DFT results

formula & space group & functional & ρ$_{calc}$ [g/cm3] & E$_{coh}$ [eV per atom] & density of states at the Fermi level [per eV per atom] \\
\hline
tetragonal ordered Hf$_{11}$In$_{6.5}$Ga$_{3.5}$ & No. 107 & r²SCAN & 11.29 & 4.91 & 0.417 \\